Calculated properties

crystal; space group; case; theory; remark; result
HgCdSn₂Sb₄; I4̄; -; PBEsol; -; mean atomic volume 34.3 Å3/atom
Sr2CaO3; P-3m1; +0.5% biaxial strain in the (0001) plane; PBEsol; -; computed minimum direct band gap 3.376 eV
Sc₂Cu₃Zn; P3̄m1; in the Sc₂Ir₃Zn lattice; HISS+SOC; -; N(E) within ~0.2 eV of EF 0.483 states/eV per atom
Mg₂STe; R3m; -; PBEsol; -; mean atomic volume 27.6 Å3/atom
InGa₂P₃; P3m1; (0001) in-plane biaxial strain of +0.8%; r2SCAN; -; (0001) out-of-plane strain -0.383 %
Cu₂In; Cmcm; (001) in-plane biaxial strain of +1.5%; HSE06; -; mean atomic volume 15.7 Å3/atom
PdPtGe; F4̄3m; -; MS1; -; mean atomic volume 16.1 Å3/atom
AlNbPt2; P4/mmm; -; r²SCAN-L; -; "N(E) within ~0.2 eV of EF 0.655 states/eV per atom; average Fermi velocity 4.139 10⁵ m/s"
Sc₄AlN₅; I4/m; -; PBEsol; -; formation enthalpy -1.87 eV per atom
Pb₂NiN₂; I4/mmm; in the Ca₂NiN₂ lattice; r²SCAN+rVV10; -; computed energy band gap 0.00 eV
Ir3Au; R-3m; +2% biaxial strain in the (0001) plane; HSE06; -; "N(E) within ~0.2 eV of EF 0.712 states/eV per atom; average Fermi velocity 6.461 10⁵ m/s; E_strained − E_unstrained 22.07 meV atom⁻¹; avg. in-plane stress (+ = tension) 11.27 GPa"
CdZn2SSe2; Cm; +2% uniaxial strain along [100]; r2SCAN; -; "E_strained − E_unstrained 2.488 meV atom⁻¹; axial stress under uniaxial loading (tensile positive) 1.709 GPa"
SrMgZnGa₂; I4̄m2; at a pressure of 3 GPa; HISS; -; N(E) within ~0.2 eV of EF 0.359 states/eV per atom
HfIr; P4/mmm; -; optB88-vdW; -; mean atomic volume 17.4 Å3/atom
ScNi5; F-43m; -; PET-OMat-S (machine-learned potential); -; bulk modulus 161 GPa
GaAl₃As₂PSb; Cm; -; PBEsol; -; electron band mass 0.13 m0
CsCuSe; Cmcm; +2.4% [100] uniaxial strain; r²SCAN+D4; -; "E_strained − E_unstrained 1.113 meV atom⁻¹; axial stress under uniaxial loading (tensile positive) 0.416 GPa"
KMgCdInSe2S2; C2; -; r2SCAN; -; mean atomic volume 28.1 Å3/atom
SrLu2S2H4; I4/mmm; +0.5% uniaxial strain along [100]; HSE06; -; "unit-cell edge length c 18.81 Å; ρ 6.359 g/cm³; average nearest-neighbor distance 2.445 Å; minimum first-shell distance around Sr 2.404 Å; maximum distance from Sr to its first-shell neighbors 2.411 Å; mean lateral strain ε_lat -0.106 %"
Na3InP2; Ibam; -; PBEsol; -; "aggregate shear-wave velocity VS 1.769 km/s; Debye temperature derived from elastic moduli 202.9 K"
Ni₃InSn₂; P6/mmm; (0001) in-plane biaxial strain of -1.5%; PET-OMat-S (machine-learned potential); without LO-TO splitting; highest phonon wavenumber at q = 0 (without LO–TO splitting) 257 cm^-1
Sc₃ZnS; Pm3̄m; -; PBEsol; -; mean atomic volume 21.2 Å3/atom
Al₂GaB₂P₅; Cm; -; PBEsol; -; mean atomic volume 16.4 Å3/atom
NbIr2; Cmcm; -; LDA; doubtful: it includes the strain energy of another functional's geometry; formation enthalpy -0.46 eV per atom
Li2OsCl6; R-3; -; rVV10; -; mean atomic volume 20.9 Å3/atom
Zr₄In₂BO; P3̄m1; -; r²SCAN+rVV10; -; formation enthalpy -1.04 eV per atom
CaMg2CdO4; Cmmm; -; PBEsol; doubtful; harmonic mean of the directional hole effective masses 0.882 m0
Mg₂La₃Ag; P4/mmm; -; PET-OMat-S (machine-learned potential); without LO-TO splitting; highest phonon wavenumber at q = 0 (without LO–TO splitting) 194 cm^-1
YInCu2O4; P2/m; -; PBEsol; -; computed energy band gap 1.32 eV
In3GaAl3As7; R3m; on the lattice of In3GaAl3Sb7; LDA; -; computed energy band gap 0.00 eV
AlB2-type zirconium diboride; P6/mmm; -2.4% [11̄00] uniaxial strain; HSE06; -; computed energy band gap 0.00 eV
CdGaSbS; R3m; -; LDA; -; mean atomic volume 25.7 Å3/atom